First-principles data

crystal  symmetry  system  functional  remark  result  expt.
ZrSiO4  F-43m  -  PBEsol  doubtful: it includes the strain energy of another functional's geometry  formation enthalpy -3.00 eV per atom  ZrSiO4 (zircon, I41/amd): formation enthalpy = -2033.4 kJ/mol
Fe3CoPt4Ag4 intermetallic  Pmm2  keeping the Fe3CoPt4Ni4 lattice  PBE  -  magnetic moment per atom 0.96 μB per atom  -